First-principles data

reaction Ru(acac)2(CO)2* + O* → Ru(acac)(CO)2* + CH3C(O)2CHC(CH3)O* on Ru(0001) precovered with 7.5 O per nm², 1.59 nm² cell, acac: acetylacetonate; harmonic transition-state theory on RPBE//rev-vdW-DF2 (remark: the barrier may be too low, as DFT didn't follow the whole path; DFT didn't follow the whole path; may be too fast, as any rise to the separated fragments isn't counted); log10 of the forward rate constant in s⁻¹ (200 °C, per site at unit coverages) -12.3; log10 of the forward rate constant in s⁻¹ (300 °C, per site at unit coverages) -7.8; log10 of the forward rate constant in s⁻¹ (400 °C, per site at unit coverages) -4.7
the reaction NiCp2* → Ni(Cp)* + (Cp)* on Ni/Si-terminated NiSi(111) precovered with 7.8 Ni per nm², 1.54 nm² cell; harmonic transition-state theory on r²SCAN+rVV10//rev-vdW-DF2 (remark: the same calculation in rev-vdW-DF2 missed its lab check on clean surfaces' barriers; an adsorbate's ring lies on the surface, and has nearly left its metal; may be too fast, as any rise to the separated fragments isn't counted); log10 of the forward rate constant in s⁻¹ (200 °C) 12.2; log10 of the forward rate constant in s⁻¹ (300 °C) 12.4; log10 of the forward rate constant in s⁻¹ (400 °C) 12.5
HCOO(ads) → HCO(ads) + O(ads) on the Rh(100) surface; harmonic transition-state theory on optB88-vdW//rev-vdW-DF2 (remark: the same calculation in rev-vdW-DF2 missed its lab check on barriers); log10 of the forward rate constant in s⁻¹ (200 °C) 2.9; log10 of the forward rate constant in s⁻¹ (300 °C) 4.5; log10 of the forward rate constant in s⁻¹ (400 °C) 5.7; log10 of the backward rate constant in s⁻¹ (300 °C, per site at unit coverages) 4.8
cyclo[CCCHCHCHCH]* + * → cyclo[CCCCHCHCH]* + H* on Si/Ti-terminated TiSi2(131) in the C54 structure, Miller indices referred to axes with a < b < c; harmonic transition-state theory on RPBE//rev-vdW-DF2; log10 of the forward rate constant in s⁻¹ (200 °C) -0.5; log10 of the forward rate constant in s⁻¹ (300 °C) 1.9; log10 of the forward rate constant in s⁻¹ (400 °C) 3.6; log10 of the backward rate constant in s⁻¹ (300 °C, per site at unit coverages) 5.8
the reaction Ir(acac)3* → Ir(CH3C(O)CC(CH3)O)(acac)2* + H* on Ir(211) precovered with 2.2 B per nm², 1.82 nm² cell, acac: acetylacetonate; harmonic transition-state theory on r²SCAN+rVV10//rev-vdW-DF2 (remark: the same calculation in rev-vdW-DF2 missed its lab check on clean surfaces' barriers; may be too fast, as any rise to the separated fragments isn't counted); log10 of the forward rate constant in s⁻¹ (200 °C) 3.1; log10 of the forward rate constant in s⁻¹ (300 °C) 4.9; log10 of the forward rate constant in s⁻¹ (400 °C) 6.1; log10 of the reaction probability per collision from the gas (300 °C) 0.0
WSi2(112) surface reaction SiH4* → SiH3* + H* (tetragonal structure, Si-terminated slab, 7.2 at./nm² of preadsorbed Si), simulation cell of 1.24 nm² in the surface plane; harmonic transition-state theory on optB88-vdW//rev-vdW-DF2 (remark: the same calculation in rev-vdW-DF2 missed its lab check on clean surfaces' barriers); log10 of the forward rate constant in s⁻¹ (200 °C) 3.1; log10 of the forward rate constant in s⁻¹ (300 °C) 4.4; log10 of the forward rate constant in s⁻¹ (400 °C) 5.4; log10 of the reaction probability per collision from the gas (300 °C) -6.7
ligand loss from adsorbed Mo(N(CH3)2)4 to adsorbed Mo(N(CH3)2)3 plus adsorbed N(CH3)2 on the (321) face of molybdenum precovered with 10.8 H per nm², simulation cell of 1.67 nm² in the surface plane; harmonic transition-state theory on rev-vdW-DF2 (remark: this method missed its lab check on clean surfaces' barriers; may be too fast, as any rise to the separated fragments isn't counted); log10 of the forward rate constant in s⁻¹ (200 °C) 11.1; log10 of the forward rate constant in s⁻¹ (300 °C) 11.3; log10 of the forward rate constant in s⁻¹ (400 °C) 11.5; log10 of the reaction probability per collision from the gas (300 °C, if the layer doesn't block it) 0.0
the reaction Al(EtCp)Cl* → AlCl* + (EtCp)* on Al/Ir-terminated IrAl(110); harmonic transition-state theory on rev-vdW-DF2 (remark: this method missed its lab check on barriers; an adsorbate's ring lies on the surface, and has nearly left its metal); log10 of the forward rate constant in s⁻¹ (200 °C) 10.2; log10 of the forward rate constant in s⁻¹ (300 °C) 10.7; log10 of the forward rate constant in s⁻¹ (400 °C) 11.1
surface reaction Hf(NH)Cl3(ads) + H(ads) → Hf(NH)Cl2(ads) + HCl(ads) on Hf/N-terminated HfN(100); harmonic transition-state theory on rev-vdW-DF2 (remark: this method missed its lab check on barriers; freeing the products takes more than this barrier; the path's real top is probably higher; only an estimate, as no saddle converged; a reactant or product has no intact minimum); log10 of the forward rate constant in s⁻¹ (200 °C, per site at unit coverages) -18.5; log10 of the forward rate constant in s⁻¹ (300 °C, per site at unit coverages) -12.7; log10 of the forward rate constant in s⁻¹ (400 °C, per site at unit coverages) -8.7
SiH2(CH3)2(a) → SiH2CH3(a) + CH3(a) on the nickel (111) surface; harmonic transition-state theory on rev-vdW-DF2 (remark: this method missed its lab check on barriers; the path may rise further; it probably has a faster way to split; only an estimate, as no saddle converged; further bonds break past the saddle); log10 of the forward rate constant in s⁻¹ (200 °C) 11.5; log10 of the forward rate constant in s⁻¹ (300 °C) 11.6; log10 of the forward rate constant in s⁻¹ (400 °C) 11.6; log10 of the backward rate constant in s⁻¹ (300 °C, per site at unit coverages) -0.5; log10 of the reaction probability per collision from the gas (300 °C) -1.0
reaction AlH(CH3)2Cl(a) + Cu(a) → Al(CH3)2Cl(a) + CuH(a) on Al/Cu-terminated (101) θ-CuAl2; harmonic transition-state theory on rev-vdW-DF2 (remark: this method missed its lab check on barriers; a bond is so stretched that an adsorbate may be little more than its pieces; the saddle has no imaginary mode on a rigid slab); log10 of the forward rate constant in s⁻¹ (200 °C, per site at unit coverages) 9.2; log10 of the forward rate constant in s⁻¹ (300 °C, per site at unit coverages) 9.8; log10 of the forward rate constant in s⁻¹ (400 °C, per site at unit coverages) 10.2
reaction Al(EtCp)(CH3)* → Al(CH3)* + (EtCp)* on Al/Ru-terminated RuAl(110); harmonic transition-state theory on RPBE//rev-vdW-DF2 (remark: an adsorbate's ring lies on the surface, and has nearly left its metal); log10 of the forward rate constant in s⁻¹ (200 °C) 12.2; log10 of the forward rate constant in s⁻¹ (300 °C) 12.3; log10 of the forward rate constant in s⁻¹ (400 °C) 12.4